{"compound": "corundum-type Ga2O3", "system": "vanadium substitutional on gallium, 1-in-16 replacement", "method": "DFT-PBEsol", "M_tot per cell [Bohr magnetons]": 1.998, "largest on-site spin moment [Bohr magnetons]": 1.556}
{"compound": "Ni3Ba2NaO6", "space_group": "Fmmm", "system": "Na_i^{0}, 24-site supercell", "method": "PBEsol+SOC", "M_tot per cell [Bohr magnetons]": 0.987, "largest on-site spin moment [Bohr magnetons]": 0.191, "magnitude of the largest atomic orbital magnetic moment [Bohr magnetons]": 0.032}